With DFT (PBEsol), we obtain for Pb at the Σ9 (114)[1-10] symmetric tilt grain boundary in bcc Mo (one solute atom per 0.84 nm²) (remark: the same calculation in r2SCAN missed its lab check) an E_seg at the most favorable segregation site, relative to a substitutional site in bulk Mo (negative if bound) of -1.87 eV.